Calculated properties

Crystal; System; Method; Remark; Log10 of the uptake rate on TiN(100) over that on SiO2 (150 °C); Log10 of the uptake rate on TiN(100) over that on SiO2 (250 °C)
bare TiN(100) vs. amorphous SiO2 (4.1 OH nm⁻²); "initial uptake of bis(cyclopentadienyl)dihydridomolybdenum after the inhibitor (dimethylamino)trimethylsilane (100 Pa; a layer with a one-molecule gap in each cell wherever it stays), p_precursor = 10 Pa"; transition-state theory on r²SCAN+rVV10 (no better than guessing on published processes); "this method missed its lab check on sticking probabilities; first steps on ideal surfaces, not a film's selectivity; one patch of a glass that a learned potential made; the slab has a lower form; this approach missed its lab check on selectivity; uptake on SiO2 is rough; uptake on TiN(100) may be too high"; 26.0; 21.9